Calculated properties

formula  symmetry  case  functional  remark  work function Φ [eV]
Sc5SnBi4  I4/m  (110) surface, 19.8 Å film  r2SCAN+SOC  -  4.35
ScNiSn  P-62m  (10-10) surface, 12.3 Å film  HSE  -  3.67
Ir2MnTe6  -  slab cut parallel to the (010) plane, about 8 Å thick (on the ordered crystal's own axes), with Rh for the outermost Ir  HSE  doubtful  4.87
La3RuIn  P63/mmc  (10-10) surface, 6.5 Å film  r²SCAN  -  3.06
ScZr2Rh4Zn(11-20) surface  R-3m  11.2 Å film  GGA-PBEsol  -  4.22
Y2Ni2Cu3(100) surface  C2/m  13.2 Å film  HSE  -  3.06
HfTi2O(100) surface  Cmmm  4.6 Å film  HSEsol+SOC  -  3.98
MgY3N(10-10) surface  R-3c  7.9 Å film  HSE  -  2.83